Simulation summary

DFT (PBEsol) gives MgZn2S3 (Pmn21) (remark: without LO-TO splitting) a highest optical phonon frequency at Γ of 375 1/cm. PET-MAD-S 1.6 (machine-learned potential) predicts that CaTiPt₂In (No. 119) (remark: without LO-TO splitting) has a highest optical phonon frequency at Γ of 233 1/cm.